Computed values

[r²SCAN] Zr2MnGa in P4/mmm: mean atomic spin moment of manganese including its induced spin density = 2.72 μ_B